{"formula": "Y4Ge3", "sg": "I-43d", "case": "at 1.5 GPa", "xc": "PBEsol", "volume [Å³/atom]": 23.4}
{"formula": "post-perovskite CaPtO3", "case": "shear strain of +2.25% between the [100] and [010] directions", "xc": "r2SCAN", "mean distance to the nearest neighbour [Å]": 2.082, "shortest distance from O to its first shell of neighbours [Å]": 2.019, "longest distance from O to its first shell of neighbours [Å]": 2.060}
{"formula": "rhombohedral TlAgMnSnI6", "sg": "R3, #146", "xc": "PBEsol", "volume [Å³/atom]": 35.8}
{"formula": "scheelite-type rubidium perrhenate", "case": "ε_biax = +1% in the (100) plane", "xc": "PET-MAD-S 1.6 (machine-learned potential)", "volume [Å³/atom]": 18.7}
{"formula": "monoclinic SbNbO4", "sg": "C2/c, #15", "xc": "SevenNet-0+D3(BJ) (machine-learned potential)", "formation energy [eV/atom]": -2.04}
{"formula": "CsRbNiH4", "sg": "I-4m2", "xc": "r2SCAN", "formation energy [eV/atom]": -0.24}
{"formula": "orthorhombic BaSrPdAg3Ga4", "sg": "I2_12_12_1, #24", "case": "+1.5% [001] uniaxial strain", "xc": "r2SCAN", "longest distance from Pd to its first shell of neighbours [Å]": 2.588, "mean transverse strain [%]": -0.654}
{"formula": "cubic CsNa2As", "sg": "Fm-3m, #225", "xc": "HSE06", "calculated band gap [eV]": 1.19}
{"formula": "monoclinic CrV3P4", "sg": "Pm, #6", "xc": "r2SCAN", "density of states within about 0.2 eV of the Fermi level [states/eV per atom]": 0.516}
{"formula": "orthorhombic magnesium orthotitanate", "sg": "Imma, #74", "case": "ε_biax = -0.8% in the (010) plane", "xc": "PBEsol", "electron effective mass [m_e]": 1.64}
{"formula": "Ga2AsSb", "sg": "Aem2", "expt.": "GaAs0.5Sb0.5 (alloy, F-43m): band gap 0.81 eV", "xc": "PBE0", "calculated smallest direct gap [eV]": 1.547}
{"formula": "orthorhombic Li3NbS2Se2", "sg": "Cmm2, #35", "case": "+1.6% biaxial strain in (100), no Poisson relaxation", "xc": "HSE06", "electron effective mass [m_e]": 1.73}
{"formula": "acetic acid (C2H4O2)", "sg": "Pna2_1, #33", "xc": "rMS-RPBEl", "remark": "doubtful", "hole mass (harmonic mean over directions) [m_e]": 4.944}
{"formula": "orthorhombic Ti5Pb", "sg": "Cmmm, #65", "case": "ε_biax = +0.5% in the (001) plane", "xc": "EAM (force field)", "remark": "doubtful: it relaxed to a cell whose proportions differ from the given one's by over 8%", "energy relative to the unstrained cell [meV/atom]": 0.226, "mean in-plane stress, positive in tension [GPa]": 0.344}
{"formula": "orthorhombic Cd4Sn3S7", "sg": "Imm2, #44", "xc": "SCAN", "remark": "doubtful: it includes the strain energy of another functional's geometry", "formation energy [eV/atom]": -0.53}
{"formula": "rhombohedral InFeB2O6", "sg": "R-3, #148", "case": "ferromagnetic alignment", "xc": "LDA+U", "largest spin moment on one atom [μB]": 3.967}